First-principles data

With HSE06, we obtain for the germanium-hydrogen pair (Ge$_{Si}$–H$_{i}$) in alpha-quartz silicon dioxide (P3$_{2}$21) (charge 0, spin 1/2, about C1 symmetry, nucleus: O with 1 Si at 1.62 Å and 1 Ge at 1.80 Å, 1.8 Å from the atom with the most spin) (remark: this charge is never the stable one) a principal ¹⁷O hyperfine value (smallest in size) of -38.2 MHz, a principal ¹⁷O hyperfine value (middle in size) of -38.9 MHz, a principal ¹⁷O hyperfine value (largest in size) of -96.0 MHz and a core-polarization part of the isotropic ¹⁷O hyperfine coupling of 14.8 MHz.

Calculations on a vacant oxygen site (Vac$_{O}$) in A-type lanthana (charge +1, spin 1/2, on the O site with 6 La at a mean 2.73 Å, about D3d symmetry, nucleus: O with 4 La at 2.36 to 2.48 Å, 2.36 Å from the atom with the most spin, mean of 6 alike) with HSE06 yield a principal ¹⁷O hyperfine value (smallest in size) of -1.55 MHz, a principal ¹⁷O hyperfine value (middle in size) of -1.57 MHz, a principal ¹⁷O hyperfine value (largest in size) of -4.37 MHz and a core-polarization part of the isotropic ¹⁷O hyperfine coupling of 0.44 MHz.

Calculations on a vacant oxygen site (Vac$_{O}$) in α-aluminum oxide (R$\bar{3}$c) (charge +1, spin 1/2, about C2 symmetry, nucleus: O with 4 Al at 1.84 to 2.01 Å, 1.95 Å from the atom with the most spin, mean of 2 alike) with HSE06 yield a principal ¹⁷O hyperfine value (smallest in size) of -21.9 MHz, a principal ¹⁷O hyperfine value (middle in size) of -22.0 MHz, a principal ¹⁷O hyperfine value (largest in size) of -35.1 MHz and a core-polarization part of the isotropic ¹⁷O hyperfine coupling of 2.97 MHz.

Calculations on a vacant oxygen site (Vac$_{O}$) in monoclinic gallium(III) oxide (charge +1, spin 1/2, on the O site with 3 Ga at a mean 1.91 Å, about Cs symmetry, nucleus: O with 3 Ga at 1.84 to 1.96 Å, 3.55 Å from the atom with the most spin, mean of 2 alike) with HSE06 (remark: this charge is never the stable one) yield a principal ¹⁷O hyperfine value (smallest in size) of -9.35 MHz, a principal ¹⁷O hyperfine value (middle in size) of -9.44 MHz, a principal ¹⁷O hyperfine value (largest in size) of -15.1 MHz and a core-polarization part of the isotropic ¹⁷O hyperfine coupling of 1.17 MHz.

With HSE06, we obtain for Au on Zn's site in wurtzite ZnO (P63mc) (charge 0, spin 1/2, about Cs symmetry, nucleus: O with 3 Zn at 1.92 Å, 2.53 Å from the atom with the most spin) a principal ¹⁷O hyperfine value (smallest in size) of -1.24 MHz, a principal ¹⁷O hyperfine value (middle in size) of -1.40 MHz, a principal ¹⁷O hyperfine value (largest in size) of -12.7 MHz and a core-polarization part of the isotropic ¹⁷O hyperfine coupling of 2.87 MHz.

Calculations on the aluminum-nitrogen pair (Al$_{Hf}$–N$_{O}$) in m-hafnia (charge +3, spin 1/2, on the O site with 3 Hf at a mean 2.08 Å, about C1 symmetry, nucleus: O with 1 N at 1.35 Å and 2 Hf at 2.16 to 2.29 Å, 1.35 Å from the atom with the most spin) with HSE06 yield a principal ¹⁷O hyperfine value (smallest in size) of 8.27 MHz, a principal ¹⁷O hyperfine value (middle in size) of 10.6 MHz, a principal ¹⁷O hyperfine value (largest in size) of -52.2 MHz and a core-polarization part of the isotropic ¹⁷O hyperfine coupling of 14.3 MHz.

Calculations on the tin-vacancy pair (Sn$_{In}$–Vac$_{In}$) in cubic indium(III) oxide (charge -1, spin 1/2, on the In site with 6 O at a mean 2.18 Å and the In site with 6 O at a mean 2.19 Å, about C1 symmetry, nucleus: O with 3 In at 2.20 to 2.28 Å, with the most spin) with HSE06 (remark: this charge is never the stable one) yield a principal ¹⁷O hyperfine value (smallest in size) of 75.3 MHz, a principal ¹⁷O hyperfine value (middle in size) of 76.2 MHz, a principal ¹⁷O hyperfine value (largest in size) of -301 MHz and a core-polarization part of the isotropic ¹⁷O hyperfine coupling of 109 MHz.

Calculations on boron incorporated on the magnesium sublattice (B$_{Mg}$) in periclase (magnesia) (charge 0, spin 1/2, about C3v symmetry, nucleus: O with 6 Mg at 2.09 to 2.12 Å, 2.99 Å from the atom with the most spin) with HSE06 yield a principal ¹⁷O hyperfine value (smallest in size) of -7.13 MHz, a principal ¹⁷O hyperfine value (middle in size) of -7.13 MHz, a principal ¹⁷O hyperfine value (largest in size) of -8.20 MHz and a core-polarization part of the isotropic ¹⁷O hyperfine coupling of -0.15 MHz.

Calculations on carbon in an interstitial position (C$_{i}$) in monoclinic zirconium dioxide (P2$_{1}$/c) (charge +1, spin 1/2, about C1 symmetry, nucleus: O with 1 C at 1.40 Å and 3 Zr at 2.18 to 2.35 Å, 1.4 Å from the atom with the most spin) with HSE06 (remark: this charge is never the stable one) yield a principal ¹⁷O hyperfine value (smallest in size) of 1.90 MHz, a principal ¹⁷O hyperfine value (middle in size) of 3.73 MHz, a principal ¹⁷O hyperfine value (largest in size) of -41.1 MHz and a core-polarization part of the isotropic ¹⁷O hyperfine coupling of 10.1 MHz.

Calculations on nitrogen incorporated on the oxygen sublattice (N$_{O}$) in α-quartz germania (charge +1, spin 1, about C1 symmetry, nucleus: O with 2 Ge at 1.72 to 1.76 Å, 2.85 Å from the atom with the most spin) with HSE06 (remark: a lower, rearranged state exists) yield a principal ¹⁷O hyperfine value (smallest in size) of 0.14 MHz, a principal ¹⁷O hyperfine value (middle in size) of -0.18 MHz, a principal ¹⁷O hyperfine value (largest in size) of -5.50 MHz and a core-polarization part of the isotropic ¹⁷O hyperfine coupling of 1.23 MHz.

Calculations on N on O's site in rutile SnO2 (P42/mnm) (charge 0, spin 1/2, about C2v symmetry, nucleus: O with 3 Sn at 2.06 to 2.07 Å, 2.93 Å from the atom with the most spin, mean of 4 alike, the lower in isotropic coupling's size of 2 such) with HSE06 yield a principal ¹⁷O hyperfine value (smallest in size) of 1.24 MHz, a principal ¹⁷O hyperfine value (middle in size) of 1.57 MHz, a principal ¹⁷O hyperfine value (largest in size) of -3.24 MHz and a core-polarization part of the isotropic ¹⁷O hyperfine coupling of 0.86 MHz.

Calculations on C on N's site next to C on N's site in Si2N2O (Cmc21) (charge +1, spin 1/2, about C1 symmetry, nucleus: O with 2 Si at 1.61 to 1.63 Å, 2.82 Å from the atom with the most spin) with HSE06 (remark: this charge is never the stable one) yield a principal ¹⁷O hyperfine value (smallest in size) of 2.33 MHz, a principal ¹⁷O hyperfine value (middle in size) of 2.61 MHz, a principal ¹⁷O hyperfine value (largest in size) of -10.1 MHz and a core-polarization part of the isotropic ¹⁷O hyperfine coupling of 3.20 MHz.

Calculations on Al on Zr's site in HfZrO4 (Pc) (polar orthorhombic phase, Hf and Zr in alternate (001) planes, charge +1, spin 1, about C1 symmetry, nucleus: O with 1 Al at 2.03 Å and 2 Hf at 2.17 to 2.32 Å, with the most spin, mean of 2 alike) with HSE06 (remark: a lower, rearranged state exists) yield a principal ¹⁷O hyperfine value (smallest in size) of 36.1 MHz, a principal ¹⁷O hyperfine value (middle in size) of 37.4 MHz, a principal ¹⁷O hyperfine value (largest in size) of -148 MHz and a core-polarization part of the isotropic ¹⁷O hyperfine coupling of 52.9 MHz.

With HSE06, we obtain for a vacancy of O in rutile TiO2 (P42/mnm) (charge 0, spin 1, about C1 symmetry, nucleus: O with 3 Ti at 1.87 to 2.03 Å, 2.03 Å from the atom with the most spin, the lower in isotropic coupling's size of 2 such) a principal ¹⁷O hyperfine value (smallest in size) of 0.29 MHz, a principal ¹⁷O hyperfine value (middle in size) of 3.76 MHz, a principal ¹⁷O hyperfine value (largest in size) of 4.49 MHz and a core-polarization part of the isotropic ¹⁷O hyperfine coupling of -0.51 MHz.

Calculations on the silicon-oxygen pair (Si$_{Ga}$–O$_{i}$) in IGZO (P2/m) (Ga and Zn ordered in rows, charge 0, spin 1/2, about C1 symmetry, nucleus: O with 2 Ga at 1.82 to 2.11 Å and 2 Zn at 1.98 to 2.00 Å, 2.53 Å from the atom with the most spin) with HSE06 (remark: this charge is never the stable one) yield a principal ¹⁷O hyperfine value (smallest in size) of -9.12 MHz, a principal ¹⁷O hyperfine value (middle in size) of -9.32 MHz, a principal ¹⁷O hyperfine value (largest in size) of -19.2 MHz and a core-polarization part of the isotropic ¹⁷O hyperfine coupling of 2.42 MHz.

Calculations on aluminum incorporated on the silicon sublattice (Al$_{Si}$) in zircon-type hafnium orthosilicate (charge 0, spin 1/2, about Cs symmetry, nucleus: O with 1 Si at 1.63 Å and 2 Hf at 2.12 to 2.27 Å, 2.8 Å from the atom with the most spin, mean of 2 alike) with HSE06 (remark: a lower, rearranged state exists) yield a principal ¹⁷O hyperfine value (smallest in size) of 0.49 MHz, a principal ¹⁷O hyperfine value (middle in size) of 0.60 MHz, a principal ¹⁷O hyperfine value (largest in size) of -9.32 MHz and a core-polarization part of the isotropic ¹⁷O hyperfine coupling of 2.48 MHz.